Task: estimate the rev-vdW-DF2 result for NH* + * → H* + N* on Si-terminated tetragonal WSi2(112), with * a surface site (remark: this method missed its lab check; the surface itself rearranges).
Answer: activation energy (Ea) relative to the adsorbed reactant state 1.28 eV

Q: What does DFT (r2SCAN) give for the V_O-Si_Hf associate in monoclinic HfO2 (charge -2, on the O site with 3 Hf at 2.04 to 2.14 Å)?
A: The net Bader charge of one oxygen atom located 2.0 Å from the centre of the defect is -1.47 e, the net Bader charge of one oxygen atom located 2.2 Å from the centre of the defect is -1.47 e, the net Bader charge of one hafnium atom located 2.4 Å from the centre of the defect is 2.34 e, the net Bader charge of one hafnium atom located 2.6 Å from the centre of the defect is 2.42 e, the O Bader charge averaged over 3 atoms located 2.9 Å from the center of the defect is -1.29 e and the O Bader charge averaged over 2 atoms located 3.0 Å from the center of the defect is -1.34 e.

Task: estimate the LC-ωPBE-D3(BJ)/SMD//B3LYP-D4 result for the aqueous cleavage of the Si-N bond of Si(OH)3-NHSiH3 (a cluster model of silicon nitride) by HO2⁻ (keeping its O-O bond) (3 further explicit waters, etchant at 1 mol/L, associative path) (remark: this method missed its lab check; in ωB97M-V/SMD it lies below a neighboring minimum, so is no barrier from that side).
Answer: ΔG_TS4 relative to the sum of the isolated reactants (Si-N scission, T = 25 °C) 20.3 kJ mol⁻¹

Q: What does ωB97M-V/SMD//B3LYP-D4 with no outer waters give for the aqueous equilibrium [Cr(H2O)6]³⁺ + C2O4²⁻ ⇌ [Cr(C2O4)(H2O)4]⁺ + 2 H2O (ligand, in any protonation state: oxalate) (remark: this method missed its lab check; the method's mean absolute error on like measurements is 8.1 log units)?
A: The decadic logarithm of the complexation constant at 25 °C is 26.1 and the ΔrG° at 25 °C is -149.1 kJ mol⁻¹.